Q: What does PBE give for AlN (Fm-3m)?
A: The Poisson's ratio (Hill average) is 0.168, the longitudinal speed of sound in a polycrystal is 11.55 km/s, the transverse speed of sound in a polycrystal is 7.297 km/s and the elastic Debye temperature is 1175 K.
Experimentally, AlN (P63mc) has a Poisson's ratio of 0.24 (ceramic) and a longitudinal speed of sound of 10400 m/s, or 10.4 km/s (single crystal, thickness extensional mode). Experimentally, AlN (wurtzite, P63mc) has a transverse speed of sound of 6333 m/s, or 6.333 km/s and a Debye temperature of 950 K (0 K, calorimetric).

Task: estimate the RPBE result for cubic SrMnO3 (remark: not the ground state).
Answer: Poisson's ratio (Hill average) 0.228, longitudinal speed of sound in a polycrystal 6.992 km/s, transverse speed of sound in a polycrystal 4.152 km/s and elastic Debye temperature 601.9 K

Q: What does PBE+D3(BJ) give for LiMgF3 (Pm-3m)?
A: The Poisson's ratio (Hill average) is 0.266, the longitudinal speed of sound in a polycrystal is 7.271 km/s, the transverse speed of sound in a polycrystal is 4.104 km/s and the elastic Debye temperature is 599.8 K.

Q: What does LDA give for fluorite ZrO2?
A: The Poisson's ratio (Hill average) is 0.311, the longitudinal speed of sound in a polycrystal is 8.148 km/s, the transverse speed of sound in a polycrystal is 4.269 km/s and the elastic Debye temperature is 646.6 K.
When ZrO2 (Fm-3m) is measured, the Poisson's ratio is 0.31 (cubic, 298 K). When ZrO2 (phase not stated) is measured, the longitudinal speed of sound is 7020 m/s, or 7.02 km/s (ceramic, sample density 5.70 g/cm3) and the transverse speed of sound is 3660 m/s (ceramic, sample density 5.70 g/cm3).

Task: estimate the PBEsol result for Cd4Te3Se (Pm-3m).
Answer: Poisson's ratio (Hill average) 0.322, longitudinal speed of sound in a polycrystal 3.542 km/s, transverse speed of sound in a polycrystal 1.817 km/s and elastic Debye temperature 204.5 K

Q: What does LDA give for Ba2CaMoO6 (Fm-3m)?
A: The Poisson's ratio (Hill average) is 0.262, the longitudinal speed of sound in a polycrystal is 6.339 km/s, the transverse speed of sound in a polycrystal is 3.601 km/s and the elastic Debye temperature is 493.0 K.

Q: What does PW91 give for body-centered cubic Li (initial structure: BCC)?
A: The Poisson's ratio (Hill average) is 0.358.
Experiment gives Li (Im-3m) a Poisson's ratio of 0.362 (bcc, 298 K, annealed).

Task: estimate the PBE result for La3InB (Pm-3m).
Answer: Poisson's ratio (Hill average) 0.281, longitudinal speed of sound in a polycrystal 3.578 km/s, transverse speed of sound in a polycrystal 1.976 km/s and elastic Debye temperature 210.1 K

Q: What does PBEsol+D3(BJ) give for BaAl2 (Fd-3m)?
A: The Poisson's ratio (Hill average) is 0.207, the longitudinal speed of sound in a polycrystal is 4.757 km/s, the transverse speed of sound in a polycrystal is 2.891 km/s and the elastic Debye temperature is 332.1 K.

Q: What does r2SCAN give for Sr6N2BiAs (Fm-3m)?
A: The Poisson's ratio (Hill average) is 0.175, the longitudinal speed of sound in a polycrystal is 4.565 km/s, the transverse speed of sound in a polycrystal is 2.866 km/s and the elastic Debye temperature is 311.0 K.

Task: estimate the PBE result for Hf3N4 (Fd-3m).
Answer: Poisson's ratio (Hill average) 0.307, longitudinal speed of sound in a polycrystal 5.709 km/s, transverse speed of sound in a polycrystal 3.015 km/s and elastic Debye temperature 422.4 K

Q: What does r2SCAN give for Ca6BiSiN2 (Fm-3m)?
A: The Poisson's ratio (Hill average) is 0.193, the longitudinal speed of sound in a polycrystal is 5.767 km/s, the transverse speed of sound in a polycrystal is 3.557 km/s and the elastic Debye temperature is 413.4 K.